DFT results

Crystal, Symmetry, Case, Method, Remark, Result
Co1 Fe1 Ni2, "R3̄m, rhombohedral", -, AM05, -, theoretical energy gap 0.00 eV
Cd2ZnF6, Immm, at 3 GPa, rev-vdW-DF2, doubtful, directional harmonic mean hole mass ⟨1/mh*⟩⁻¹ 3.304 m₀
Fe1 K1 O6 Ti2, "P4/mmm, tetragonal", -, DFT-PBE, -, enthalpy of formation -2.07 eV/atom
MnRuO3, R3c, +2% biaxial strain in the (0001) plane, PW91, -, density of states within about 0.2 eV of the Fermi energy 0.426 states/eV per atom; near-EF spin polarization 93.99 %; largest single-site spin moment (m_max) 3.372 Bohr magnetons